Simulation summary

Calculations on orthorhombic ordered Sn$_{0.5}$Si$_{0.5}$O$_{2}$ [C222$_{1}$] with SevenNet-l3i5+D3(BJ) (machine-learned potential) yield a Debye temperature (elastic) of 261.5 K. Calculations on MgZnSn2O6 [R3] with DFT (r2SCAN) yield a Debye temperature (elastic) of 494.9 K. Calculations on orthorhombic Al$_{5}$InP$_{6}$ [Pmm2] with GFN1-xTB (tight binding) yield a Debye temperature (elastic) of 406.0 K. With DFT-PBEsol, we obtain for marcasite-type iron diselenide a Debye temperature (elastic) of 486.3 K. In experiments on it, the Debye temperature is 366 K (calorimetric, near 0 K, from T^3 law). With DFT-PBE, we obtain for tetragonal Zn$_{3}$SeTe$_{2}$ [I$\bar{4}$m2] a Debye temperature (elastic) of 210.6 K. Calculations on orthorhombic MoTiN$_{2}$ [Pmm2] with DFT-PBEsol yield a Debye temperature (elastic) of 894.2 K. With DFT-PBE, we obtain for monoclinic In$_{4}$P$_{2}$AsSb [Pm] (remark: doubtful) a Debye temperature (elastic) of 236.9 K. With MACE-MPA-0 (machine-learned potential), we obtain for Sn3Ge4Si3 [Cm] a Debye temperature (elastic) of 267.2 K. With DFT-PBEsol, we obtain for orthorhombic BeCd$_{3}$S$_{2}$Se$_{2}$ [Cmm2] a Debye temperature (elastic) of 245.8 K. With PET-OMAD-S+D3(BJ) (machine-learned potential), we obtain for orthorhombic Al$_{6}$GaNAs$_{6}$ [Imm2] a Debye temperature (elastic) of 379.7 K. With DFT (r2SCAN), we obtain for trigonal Al$_{3}$GaIn$_{2}$As$_{6}$ [P3m1] a Debye temperature (elastic) of 323.7 K. Calculations on GaAl3As3Sb [Pmm2] with MACE-MPA-0 (machine-learned potential) yield a Debye temperature (elastic) of 306.4 K. With DFT-PBEsol, we obtain for tetragonal CuSrO$_{2}$ [P4/mmm] (on the lattice of CaCuO2) a Debye temperature (elastic) of 576.3 K. With DFT-PBEsol, we obtain for Pt2CuIn [P4/mmm] a Debye temperature (elastic) of 287.7 K. With DFT-PBE, we obtain for tetragonal HfTiCN [P4/mmm] a Debye temperature (elastic) of 673.6 K. With DFT (LDA), we obtain for trigonal Ga$_{3}$NAs$_{2}$ [P3m1] a Debye temperature (elastic) of 341.2 K. Calculations on monoclinic ordered In$_{0.4}$Ga$_{0.6}$Sb [C2] with SevenNet-l3i5 (machine-learned potential) yield a Debye temperature (elastic) of 177.8 K. With DFT-PBEsol, we obtain for wurtzite GaP [P63mc] a Debye temperature (elastic) of 431.8 K. Experimentally, GaP (cubic, F-43m) has a Debye temperature of 445 K (300 K). With DFT-PBEsol, we obtain for LiZn2 [P6/mmm] a Debye temperature (elastic) of 338.3 K. Calculations on tetra-auricupride (CuAu) with DFT-PBE yield a Debye temperature (elastic) of 214.7 K. Calculations on cubic SrBa$_{2}$SO$_{6}$ [Fm$\bar{3}$m] with DFT-PBEsol yield a Debye temperature (elastic) of 455.0 K. With DFT (r2SCAN), we obtain for tetragonal VZrCN [P4/mmm] (remark: doubtful) a Debye temperature (elastic) of 787.5 K. Calculations on wurtzite aluminium nitride [P6$_{3}$mc] with DFT (LDA) yield a Debye temperature (elastic) of 929.9 K. Experimentally, it has a Debye temperature of 950 K. With DFT-PBE, we obtain for TaRuCo2 [P4/mmm] a Debye temperature (elastic) of 445.8 K.